First-principles data

rev-vdW-DF2 gives BN (Fmm2) (+0.5% biaxial strain in the (010) plane) a distance from N to its farthest first-shell neighbor of 1.458 Å and an out-of-plane strain ε_⊥ for the (010) orientation of 0.036 %.